{"compound": "orthorhombic Mg1 Pb2 S1 Se2 (010) surface", "space_group": "Imm2", "system": "11.8 Å thick", "method": "HSE06 hybrid DFT", "γ_surf [J m⁻²]": 0.10}
{"compound": "orthorhombic Hg2 S3 Zn1 (100) surface", "space_group": "Cmc2₁", "system": "18.1 Å thick", "method": "r²SCAN+D3(BJ)", "γ_surf [J m⁻²]": 0.37}
{"compound": "cubic Mn1 Mo1 V2 (110) surface", "space_group": "F4̄3m", "system": "4.2 Å thick", "method": "r2SCAN meta-GGA", "γ_surf [J m⁻²]": 2.94}
{"compound": "monoclinic Cd4 Hg1 S3 Te2 (010) surface", "space_group": "Cm", "system": "6.5 Å thick", "method": "BLYP", "remark": "doubtful: it includes the strain energy of another functional's geometry", "γ_surf [J m⁻²]": 0.25}
{"compound": "monoclinic Ni1 Rh4 Zn1 (010) surface", "space_group": "C2/m", "system": "15.7 Å thick", "method": "GGA-PBEsol", "γ_surf [J m⁻²]": 2.83}
{"compound": "GaAl2PSb2", "space_group": "Cm", "system": "(010) surface, 10.5 Å film", "method": "PET-OMAD-S+D3(BJ) (machine-learned potential)", "γ_surf [J m⁻²]": 0.91}
{"compound": "cubic Ag1 Ca2 In1 (110) surface", "space_group": "Fm3̄m", "system": "5.3 Å thick", "method": "MACE-MPA-0 (machine-learned potential)", "γ_surf [J m⁻²]": 0.52}
{"compound": "tetragonal Au1 Cu4 (110) surface", "space_group": "I4/m", "system": "8.3 Å thick", "method": "HSE06 hybrid DFT", "remark": "doubtful: it includes the strain energy of another functional's geometry", "γ_surf [J m⁻²]": 1.42, "experiment": "Cu0.8Au0.2 (alloy): mean surface energy 1.16 J/m² (1123 K)"}
{"compound": "rhombohedral As1 B4 P2 Sb1 (112̄0) surface", "space_group": "R3m", "system": "8.4 Å thick", "method": "vdW-DF2", "remark": "doubtful: it includes the strain energy of another functional's geometry", "γ_surf [J m⁻²]": 0.97}
{"compound": "Ca3Mg3In2Ga", "space_group": "P-62m", "system": "(10-10) surface, 6.9 Å film", "method": "GGA-PBEsol", "γ_surf [J m⁻²]": 0.90}
{"compound": "monoclinic Al1 As3 In4 Sb2 (010) surface", "space_group": "Cm", "system": "6.5 Å thick", "method": "GGA-PBEsol", "γ_surf [J m⁻²]": 0.55}
{"compound": "rhombohedral As2 Hg1 K2 Na2 (112̄0) surface", "space_group": "R3̄m", "system": "10.6 Å thick", "method": "GGA-PBEsol", "γ_surf [J m⁻²]": 0.28}
{"compound": "rhombohedral Ga4 In1 P2 Sb3 (112̄0) surface", "space_group": "R3m", "system": "6.3 Å thick", "method": "DFT-LDA", "remark": "doubtful: it includes the strain energy of another functional's geometry", "γ_surf [J m⁻²]": 0.69}
{"compound": "tetragonal Au1 Mg3 Zn2 (110) surface", "space_group": "P4/mmm", "system": "4.7 Å thick", "method": "r2SCAN meta-GGA", "remark": "doubtful: the cells may differ in a second way, such as a distortion that only some of them made, so their differences needn't come from the stated change", "γ_surf [J m⁻²]": 0.81}
{"compound": "monoclinic Cu1 In1 S1 Te1 (010) surface", "space_group": "Cc", "system": "4.1 Å thick", "method": "r2SCAN meta-GGA", "γ_surf [J m⁻²]": 0.33}
{"compound": "rhombohedral Ca1 Sc1 Se2 (101̄0) surface", "space_group": "R3̄m", "system": "4.5 Å thick", "method": "r2SCAN meta-GGA", "γ_surf [J m⁻²]": 0.84}
{"compound": "tetragonal Ni4 Sc5 Zn1 (101) surface", "space_group": "P4/mmm", "system": "12.4 Å thick", "method": "HSE06 hybrid DFT", "remark": "doubtful: it includes the strain energy of another functional's geometry", "γ_surf [J m⁻²]": 1.78}
{"compound": "monoclinic Ag1 Ba1 Bi1 S3 (010) surface", "space_group": "P2₁/m", "system": "8.2 Å thick", "method": "optB88-vdW", "remark": "doubtful: it includes the strain energy of another functional's geometry", "γ_surf [J m⁻²]": 0.62}
{"compound": "Zr2Ti2C3N", "space_group": "R-3m", "system": "(11-20) surface, 6.3 Å film", "method": "r2SCAN meta-GGA", "γ_surf [J m⁻²]": 3.03}
{"compound": "cubic Mo1 Ta1 W2 (110) surface", "space_group": "F4̄3m", "system": "4.5 Å thick", "method": "HISS+SOC", "remark": "doubtful: it includes the strain energy of another functional's geometry", "γ_surf [J m⁻²]": 3.57}
{"compound": "monoclinic Au1 In2 Pd8 (001) surface", "space_group": "C2/m", "system": "6.0 Å thick", "method": "PET-MAD-S 1.6 (machine-learned potential)", "γ_surf [J m⁻²]": 1.50}
{"compound": "Sc4AgCu2Ga", "space_group": "R-3m", "system": "(10-10) surface, 5.4 Å film", "method": "r²SCAN+D3(BJ)", "γ_surf [J m⁻²]": 1.74}
{"compound": "MgCdHg3Te5", "space_group": "Imm2", "system": "(010) surface, 9.2 Å film", "method": "GGA-PBEsol", "γ_surf [J m⁻²]": 0.22}
{"compound": "monoclinic Cu2 Se3 Si1 (010) surface", "space_group": "Cc", "system": "5.8 Å thick", "method": "r2SCAN meta-GGA", "γ_surf [J m⁻²]": 0.31}